Computed values

formula  space group  case  method  magnetic moment [Bohr magnetons per atom]
CsCrP2Se7  C2  +1% uniaxial strain along [100], other dimensions held  PBE0  0.27
HfFe6Ge6-type LuMn6Sn6  -  -  r²SCAN  1.07